First-principles data

compound; space group; case; method; result
Ba2Ga3Bi2; #12; -; r2SCAN+rVV10; "distance between nearest gallium atoms 2.55 Å; nearest-neighbour Ga–Bi distance 2.85 Å; nearest-neighbour Ba–Ga distance 3.49 Å"
Zr4O; #148; -; r2SCAN meta-GGA; "intensity reflection coefficient at 450 nm 52 %; intensity reflection coefficient at 550 nm 56 %; intensity reflection coefficient at 633 nm 57 %; intensity reflection coefficient at 650 nm 57 %"
Cu6VWSe8; #216; -; r2SCAN meta-GGA; "B/G 2.03; longitudinal speed of sound 3.24 km/s; S-wave velocity VS 1.77 km/s; average speed of sound 1.97 km/s; ΘD 209 K; minimum lattice contribution to the thermal conductivity 0.48 W m⁻¹ K⁻¹"
Rb3SmTm2S6; #12; -; r2SCAN+rVV10 shifted to the HSE06 gap; "n(589 nm, E ⊥ ab) 2.17; real part of the refractive index for E ∥ b at 589 nm 2.28; refractive index at 589 nm for light polarized along a 2.28"
SbSe; #164; -; r2SCAN+rVV10; "real permittivity ε′ at 633 nm 23; ε2 at 633 nm 30"
Zr2NiRu; #123; -; r2SCAN meta-GGA; "intensity reflection coefficient at 450 nm 43 %; intensity reflection coefficient at 550 nm 50 %; intensity reflection coefficient at 633 nm 50 %; intensity reflection coefficient at 650 nm 51 %"
Ba8Al10O5(BO3)12; P-1; -; r2SCAN meta-GGA; energy offset between the first and second valence bands 0.00 eV
Zr2MoB2; #127; -; r2SCAN meta-GGA; "real permittivity ε′ at 633 nm 1.9; ε2 at 633 nm 14"
K3EuF7; Cm; -; r2SCAN meta-GGA; atomic volume 18.7 Å³/atom
Sr3Pd4In2; C2/m; -; r2SCAN meta-GGA; (ρλ)_max (worst transport axis) 37.9 ×10⁻¹⁶ Ω m²
ScZrFeGe2; #12; -; r2SCAN meta-GGA; "modulus of rigidity 75.6 GPa; E 187 GPa; ν 0.24; theoretical density 6.48 g/cm^3; bulk modulus 120 GPa; universal anisotropy index A^U 0.11"
Na2SnBr5; #63; -; r2SCAN+rVV10; "electron occupation of the 5s subshell per tin atom 1.6; tin 5s band centre (filled states only, Fermi level at zero) -6.44 eV; electron occupation of the 5p subshell per tin atom 1.7; electron occupation of the 4p subshell per bromine atom 5.5; bromine 4p band centre (filled states only, Fermi level at zero) -2.63 eV"
ZnGa5Al6; #12; -; r2SCAN meta-GGA; "electron occupation of the 3p subshell per aluminum atom 2.0; aluminum 3p band centre (filled states only, Fermi level at zero) -4.80 eV"
Sr2InSn3; #8; Sn-119 Mossbauer data; r2SCAN meta-GGA; average isomer shift relative to CaSnO3 or SnO2 2.27 mm/s
Y2SnI2; #164; -; r2SCAN+rVV10; DOS at the Fermi level (SOC included) 0.04 per eV per atom
C11H13F3O7; P21; -; HSE06 hybrid DFT; calculated band gap Eg 6.92 eV